Computed values

Calculations on Ag diffusion along the coincidence interface of Rh(111) with Ti-terminated TiN(111) (matched at 16:13 surface cells, rotated by 13.9°, TiN strained by -0.4% and -0.4%) with RPBE (remark: the same calculation in r2SCAN missed its lab check; an idealized interface; metastable, as the host can rebuild around the defect) yield an energy of the pair of substitutional Ag and a vacancy on Rh sites above the most stable state of Ag there of 1.23 eV.